DFT results

Within HSE06, interstitial Ni in cubic BAs [F-43m] is found to have a nearest-neighbour Ni–B distance, charge state +1 of 2.10 angstrom.
Interstitial Ni (Ni_i) in B4C [Cm] was studied in DD-RSH-CAM, where its nearest-neighbour Ni–B distance, charge state +2 equals 2.03 angstrom, its nearest-neighbour Ni–B distance, charge state +1 equals 2.00 angstrom, its nearest-neighbour Ni–B distance, charge state 0 equals 1.98 angstrom and its nearest-neighbour Ni–B distance, charge state -3 equals 1.93 angstrom.